Q: What does transition-state theory on rev-vdW-DF2//r²SCAN+rVV10 (no better than guessing on published processes) give for the initial uptake of tricarbonyl(trimethylenemethane)ruthenium after the inhibitor 1,2,4-triazole (100 Pa; a full layer wherever it stays) on bare Ru(0001) vs. methylated amorphous SiO₂ standing in for SiOCH, σ(Si-CH₃) = 2.8 nm⁻², σ(OH) = 1.4 nm⁻² (under 10 Pa of precursor) (remark: this method missed its lab check on sticking probabilities; first steps on ideal surfaces, not a film's selectivity; one patch of a glass that a learned potential made; the slab may have a lower form; this approach missed its lab check on selectivity; uptake on Ru(0001) may be too high; uptake on SiOCH may be too low)?
A: The log10 of the uptake rate on Ru(0001) over that on SiOCH (150 °C) is 0.5.

Task: estimate the rev-vdW-DF2 result for CO₂(ads) → CO(ads) + O(ads) on Mo(110) at an O precoverage of 6.2 nm⁻² (slab area 1.12 × 10⁻¹⁴ cm² per cell) (remark: this method missed its lab check on clean surfaces' barriers; the layer rearranges into a higher form than its reference, and a lower one may exist; any barrier to entering the layer is left out).
Answer: energy of the transition state relative to the gas-phase reactant -0.65 eV

Task: estimate the RPBE + transition-state theory with r²SCAN vibrations result for Rh2Si (space group Pnma) (0.2 at.% excess Rh) (remark: the same calculation in r2SCAN missed its lab check on diffusion in compounds; a lower path may exist).
Answer: Arrhenius activation energy at 300 °C of the net-transport (not tracer) diffusivity of whole formula units (along a) 3.09 eV, log10 of the net-transport (not tracer) diffusivity of whole formula units in cm²/s at 100 °C (along a) -42.2, log10 of the net-transport (not tracer) diffusivity of whole formula units in cm²/s at 300 °C (along a) -27.7 and log10 of the net-transport (not tracer) diffusivity of whole formula units in cm²/s at 400 °C (along a) -23.7

Q: What does HSE06 on r²SCAN+rVV10 geometries give for the non-polar Pbcn phase of Hf₀.₅Zr₀.₅O₂ (in-plane cell vectors of the polar phase's (001) plane scaled by -1% biaxial strain, own orientation of lowest energy, one special quasi-random Hf₁₆Zr₁₆O₆₄ cell) (remark: not checked against measurements)?
A: The highest filled level relative to the polar Pca21 film's (aligned at the anions) is -0.43 eV and the lowest empty level relative to the polar Pca21 film's (aligned at the anions) is 0.14 eV.